First-principles data

formula	symmetry	method	formation energy ΔEf of a 5 nm nanocrystal, based on slabs optimized with a machine-learning force field alone [eV per atom]
BaCu2Al	R-3m	r2SCAN, with faces that PET-OMat relaxed and DFT didn't	-0.102
SrMg2Ag	Cmcm	r2SCAN, with faces that PET-OMat relaxed and DFT didn't	-0.083